Computed values

[PET-OMAD-S (machine-learned potential)] La3Si2N3O4 (space group I-4m2): elastic stiffness constant C44 = 88.20 GPa, Poisson's ratio (Voigt–Reuss–Hill average) = 0.320